According to DFT (PBEsol), HfTiNi2 [R-3m] (remark: without LO-TO splitting) has a top zone-centre optical mode of 257 cm-1. At the PBEsol+DMFT level, Pt at the Co position (3-fold site) in orthorhombic Co5B2Si [Fmmm] (1 in 20) shows a maximum dynamically screened moment of a d shell in the paramagnetic state of 0.415 μB and a largest instantaneous d-shell magnetic moment of 1.465 μB. According to DFT (r2SCAN), the (1 1 0) surface of orthorhombic MgNiSi [Pnma] (10.1 Å film) has a γ_surf of 1.8 J m⁻². At the DFT (r2SCAN) level, a neutral vacancy on the P sublattice (site 5 of 5) in monoclinic In4Ga2P5As [Pm] (24-atom cell) shows an avg. 1NN radial relaxation around the defect (+ outward, − inward) of -0.249 Å and a maximum displacement of a host atom from its unrelaxed position of 0.678 Å. According to r2SCAN+D3(BJ), a neutral Pd antisite on the Au site (12-fold site) in monoclinic La2Pd2Au3 [C2/m] (28-atom cell) has a DOS near EF (about ±0.4 eV) of 0.439 states/eV per atom. At the DFT (r2SCAN) level, the (0 1 0) surface of monoclinic Y6PSe3S2 [C2/m] (5.9 Å film) shows a mean nearest-neighbour (NN) spacing of 2.745 Å, a separation of the film's two opposite outermost atomic planes of 4.250 Å and a min. internuclear distance of 2.648 Å. At the PET-OMAD-S (machine-learned potential) level, the (0 1 0) surface of orthorhombic Sr3InAlSi2 [Imm2] (11.9 Å film) shows a γ_surf of 0.7 J m⁻². According to MACE-MPA-0 (machine-learned potential), Cd at the Au position in trigonal Pt3Au2 [P-3m1] (1 in 14) has a ΔE_sub of -1.0 eV.